Computed values

Calculations on substitutional Ta on the Nb site (Ta_Nb) in C1 Hf1 N1 Nb1 (space group R3m) (substituted fraction x = 1/7) with DFT-r2SCAN yield an energy of substitution of -0.05 eV. With DFT-PBE, we obtain for substitutional N on the S site (N_S) (site 4 of 4) in Cd1 S3 Zn2 (space group R3) (substituted fraction x = 1/12) an energy of substitution of 3.51 eV. With DFT (LDA), we obtain for Bi substituting for Se in zinc-blende HgSe (space group F-43m) (1 in 16) (remark: doubtful: it includes the strain energy of another functional's geometry) an energy of substitution of 1.39 eV. Calculations on substitutional Pb on the Ga site (Pb_Ga) in Ga1 In1 O3 (space group R32) (substituted fraction x = 1/8) with PBE+D3(BJ) (remark: doubtful: it includes the strain energy of another functional's geometry) yield an energy of substitution of 3.02 eV. With PBE+D3(BJ), we obtain for substitutional Sb on the Sn site (Sb_Sn) in Ge1 O8 Si1 Sn2 (space group Cmmm) (substituted fraction x = 1/4) (remark: doubtful: it includes the strain energy of another functional's geometry) an energy of substitution of 2.03 eV. With DFT-r2SCAN, we obtain for substitutional S on the P site (S_P) in Ba1 Cd2 P2 (space group P3̄m1) (substituted fraction x = 1/12) an energy of substitution of -0.36 eV. With DFT-r2SCAN, we obtain for substitutional Ga on the Zn site (Ga_Zn) (site 1 of 3) in Mg1 O4 Zn3 (space group Cm) (-2.4% (112̄0) epitaxial strain, dopant fraction 1/12) an energy of substitution of 0.25 eV. Calculations on substitutional Sn on the As site (Sn_As) in marcasite-type RuAs₂ (substituted fraction x = 1/16) with DFT-PBEsol yield an energy of substitution of 1.19 eV. With DFT-r2SCAN, we obtain for O substituting for C in Si2CGe (space group Pmm2) (1 in 8) an energy of substitution of -3.36 eV. With vdW-DF-cx, we obtain for substitutional Zn on the Ge site (Zn_Ge) in Ge1 Ru1 Ti1 (space group P4/nmm) (substituted fraction x = 1/8) (remark: doubtful: it includes the strain energy of another functional's geometry) an energy of substitution of 1.49 eV. With SevenNet-l3i5 (machine-learned potential), we obtain for substitutional C on the N site (C_N) in B3 Ca3 Li1 Mg1 N6 (space group R3̄m) (substituted fraction x = 1/12) an energy of substitution of 3.45 eV. Calculations on Sb substituting for Sn in Sn3Ge3N8 (space group P-6) (1 in 6) with DFT-PBEsol yield an energy of substitution of 1.64 eV. With MACE-MPA-0 (machine-learned potential), we obtain for substitutional Ga on the Cd site (Ga_Cd) (site 1 of 2) in Cd1 Mg1 O4 Zn2 (space group Pm) (substituted fraction x = 1/4) an energy of substitution of -1.68 eV. With DFT-PBE, we obtain for substitutional Pb on the In site (Pb_In) in Cu3 In1 O2 (space group R3̄m) (substituted fraction x = 1/4) an energy of substitution of 0.45 eV. Calculations on Pb substituting for In in Ba3In2O5F2 (space group I4/mmm) (1 in 4) with PET-OMat-S (machine-learned potential) yield an energy of substitution of 2.03 eV. With DFT-r2SCAN, we obtain for substitutional Bi on the Sb site (Bi_Sb) (6-fold site) in Ge1 Sb4 Te4 (space group P3̄m1) (substituted fraction x = 1/16) (remark: doubtful: it includes the strain energy of another functional's geometry) an energy of substitution of -0.30 eV. Calculations on Hf substituting for Ti in TiB (space group Pnma) (1 in 16) with DFT (LDA) (remark: doubtful: it includes the strain energy of another functional's geometry) yield an energy of substitution of 0.43 eV. With DFT-PBEsol, we obtain for substitutional Al on the Sn site (Al_Sn) in C6 Si5 Sn1 (space group Cm) (substituted fraction x = 1/4) an energy of substitution of -1.39 eV. With DFT-PBEsol, we obtain for substitutional Co on the Ni site (Co_Ni) in Bi2 Ni1 Pd1 Y2 (space group R3m) (substituted fraction x = 1/4) an energy of substitution of 0.77 eV. Calculations on substitutional As on the S site (As_S) (site 2 of 3) in Hf4 S7 Se1 (space group P3m1) (substituted fraction x = 1/21) with PET-OMat-S+D3(BJ) (machine-learned potential) yield an energy of substitution of 2.82 eV. Calculations on substitutional Sb on the Sn site (Sb_Sn) in Ge1 Si2 Sn1 (space group P4̄m2) (+2% (001) epitaxial strain, dopant fraction 1/8) with DFT-PBEsol yield an energy of substitution of 0.55 eV. Calculations on substitutional Fe on the Cr site (Fe_Cr) in rock-salt CrTe (substituted fraction x = 1/16) with MACE-MPA-0 (machine-learned potential) yield an energy of substitution of 0.71 eV. With PET-OMAD-S (machine-learned potential), we obtain for substitutional Si on the Al site (Si_Al) in Al1 N2 Sc1 (space group R3̄m) (substituted fraction x = 1/7) an energy of substitution of 1.34 eV. Calculations on substitutional Zr on the Hf site (Zr_Hf) (6-fold site) in Hf2 S2 Se1 Te1 (space group P3m1) (substituted fraction x = 1/8) with optB88-vdW (remark: doubtful: it includes the strain energy of another functional's geometry) yield an energy of substitution of 0.00 eV. Calculations on substitutional Ag on the Cu site (Ag_Cu) in fluorite-type Al₂Cu (space group Fm3̄m) (substituted fraction x = 1/8) with DFT-PBE (remark: doubtful: it includes the strain energy of another functional's geometry) yield an energy of substitution of 0.56 eV. Calculations on Pb substituting for Bi in Ag3Bi (space group Pm-3m) (1 in 8) with DFT (LDA) yield an energy of substitution of -0.03 eV. Calculations on substitutional Br on the S site (Br_S) in a sheet of S1 Se1 W1 (substituted fraction x = 1/12) with DFT-PBE (remark: doubtful: it includes the strain energy of another functional's geometry) yield an energy of substitution of 2.09 eV. Calculations on substitutional Sb on the Ge site (Sb_Ge) (4-fold site) in cubic spinel Ge₃N₄ (substituted fraction x = 1/12) with DFT-PBEsol (remark: doubtful: it includes the strain energy of another functional's geometry) yield an energy of substitution of 2.74 eV. With DFT-r2SCAN, we obtain for substitutional Si on the In site (Si_In) (site 2 of 3) in Al1 As4 In5 P2 (space group Pmm2) (substituted fraction x = 1/10) (remark: doubtful) an energy of substitution of 1.43 eV. With DFT-PBEsol, we obtain for substitutional Sb on the Ge site (Sb_Ge) (site 3 of 5) in Ge5 Si11 (space group Pm) (substituted fraction x = 1/10) an energy of substitution of 0.85 eV. Calculations on substitutional Sn on the Pb site (Sn_Pb) (next to 2 S and 4 Se) in Pb2 S1 Se1 (space group P4mm) (substituted fraction x = 1/16) with DFT-r2SCAN yield an energy of substitution of 0.50 eV. With DFT-PBEsol, we obtain for substitutional Nb on the Ti site (Nb_Ti) in half-Heusler TiNiSn (substituted fraction x = 1/8) an energy of substitution of 0.91 eV.